DFT results

Calculations on molybdenum trioxide-II with r²SCAN+D4 yield an energy of formation of -2.07 eV per atom. In the lab, MoO3 (orthorhombic MoO3 type, Pnma) shows a formation enthalpy of -180.3 kcal/mol (298 K).

Calculations on ZrTe4 (P21/m) with r²SCAN+rVV10 yield an exfoliation energy of 18.5 meV/Å².

With r2SCAN, we obtain for the (10-11) surface plane of La3Cu2 (R-3) a work function of 3.01 eV.

Calculations on PbSn3 (P-4m2) with r²SCAN+rVV10 yield a volume of 36.4 Å³ per atom.

With r2SCAN, we obtain for Ti3O (P-31c) a bulk modulus of 166 GPa.

Calculations on Cs2S5 (dicesium pentasulfide) (P212121) with DD-RSH-CAM with spin-orbit coupling yield a calculated excess of the least direct gap over the band gap by DD-RSH-CAM of 0.00 eV.

With r2SCAN, we obtain for Gd2Ni2Al (Immm) (remark: the magnetic order is undecided) a largest atomic moment of 7.14 μB, a magnetisation of 0.00 T, a size of the spin polarisation at Fermi level of 0.00 % and a lead of parallel spins over the best other order of -2 meV per magnetic atom.

With at 0 K, r²SCAN, we obtain for MgBe2Se3 (Cmc21) a largest clamped Pockels coefficient r of 0.96 pm/V, a largest clamped n³r over the permittivity along the field of 1.40 pm/V and a clamped n³r in the best direction of 11.37 pm/V.

Calculations on Co2Ru (Fd-3m) with r2SCAN yield a net moment of 1.82 μB per atom.

Calculations on YCrO3 (Pnma) with HSE06 (remark: with a line 96% as strong at 470 cm⁻¹) yield a frequency of the strongest infrared line in HSE06 of 412 cm⁻¹.

With r2SCAN, we obtain for Cu2ZnGeTeS3 (Cm) a shear modulus of 33 GPa and a Young's modulus of 86 GPa.

Calculations on the (101) surface of CuMg2GaSe4 (I-42m) with r2SCAN yield a surface energy of 0.54 J/m².

Calculations on LiY2AlO (P4/mmm) with Boltzmann equation in r²SCAN (remark: without scattering by electrons; metallic, and in good metals electrons carry most of the heat; the lattice part leaves out scattering by electrons, so may be too high) yield a ratio of the best direction's lattice thermal conductivity to the worst's at 300 K by the Boltzmann equation in r2SCAN of 1.35, a lattice thermal conductivity in its worst direction at 300 K by the Boltzmann equation in r2SCAN of 8.34 W/(m K) and a mean lattice thermal conductivity in r2SCAN at 300 K of 10.28 W/(m K).

Calculations on Bi4GeS4 (P-3m1) with r²SCAN+D4 yield a net moment of 0.00 μB per atom.

With HSE06, we obtain for wolframite-type ScTaO4 (P2/c) a net moment of 0.00 μB per atom.

Calculations on InGeSe (R-3m) with r²SCAN+rVV10 yield a lattice thermal conductivity in its best direction at 300 K by the Boltzmann equation in r2SCAN of 16.17 W/(m K).

With r²SCAN+rVV10, we obtain for Ge2TeS2 (Cc) (remark: without LO-TO splitting) a top optical phonon of 410 cm⁻¹.

With Meep, on r²SCAN+rVV10 with the gap of G0W0 from r²SCAN, we obtain for Pb3GeO5 (P21) (gap: G0W0, wavelength: 193, period: 100, width: 30, height: 150) a wire-grid extinction ratio at 193 nm of 36.6 dB and a wire-grid transmittance at 193 nm of 25 %.

With r²SCAN+U, we obtain for GdWO4Br (P-1) a shear modulus of 20 GPa and a Young's modulus of 53 GPa.

With r2SCAN, we obtain for Sc2HfS4 (Cmmm) an energy of formation of -2.05 eV per atom.

Calculations on CsBeSbSe3 (P21/c) with r²SCAN+rVV10 yield a volume of 30.8 Å³ per atom.

With r²SCAN with independent particles and HSE06's gap, at 589 nm, we obtain for defect chalcopyrite ZnGa2S4 (I-4) a birefringence at 589 nm, if that lies below the direct gap of 0.003 and a refractive index at 589 nm, if that lies below the direct gap of 2.46.

Calculations on MgNiF6 (R-3) with r2SCAN yield a net moment of 0.00 μB per atom.

With r²SCAN+rVV10, we obtain for K2AsTe3 (P21/c) a calculated band gap of 1.08 eV.

With r2SCAN, we obtain for Sc5P4Se (I4/m) a bulk modulus of 101 GPa.

With r2SCAN, we obtain for the (11-20) surface plane of BaYSi4N7 (P63mc) an ionization potential of 5.74 eV.

Calculations on the (110) surface plane of La3Co2TlSn6 (Cmmm) with r²SCAN+rVV10 yield a surface energy of 1.03 J/m².

Calculations on Li3Sc5O8 (P-4m2) (spin-orbit: if heavy) with anisotropic Eliashberg theory in r²SCAN yield a superconducting temperature by anisotropic Eliashberg theory in r2SCAN, with any correction for spin-orbit coupling of 0.4 K.

With r2SCAN, we obtain for ScZr2N3 (Immm) a net moment of 0.00 μB per atom.

Calculations on Mg4HgS5 (R3m) with DD-r²SCANH with spin-orbit coupling yield a calculated band gap of 3.01 eV.

With r2SCAN, we obtain for the (201) surface plane of Ru5Si3 (Pbam) a surface energy of 2.16 J/m².

With Boltzmann equation in r²SCAN, with Ag's mass set to 197, we obtain for AgCdO2 (P-1) (temperature: 300, grain: 20, mass of: Ag, mass: 197.0) a mean lattice thermal conductivity at 300 K by the Boltzmann equation in r2SCAN, with one element's mass changed of 6.11 W/(m K), a lattice thermal conductivity in its best direction at 300 K by the Boltzmann equation in r2SCAN, with one element's mass changed of 8.50 W/(m K), a lattice thermal conductivity in its worst direction at 300 K by the Boltzmann equation in r2SCAN, with one element's mass changed of 4.32 W/(m K), a ratio of the best direction's lattice thermal conductivity to the worst's at 300 K by the Boltzmann equation in r2SCAN, with one element's mass changed of 1.97, a mean lattice thermal conductivity with one isotope of each element at 300 K by the Boltzmann equation in r2SCAN, with one element's mass changed of 6.17 W/(m K) and a mean width of the phonons, as a share of their frequency, at 300 K by the Boltzmann equation in r2SCAN, with one element's mass changed of 1.98 %.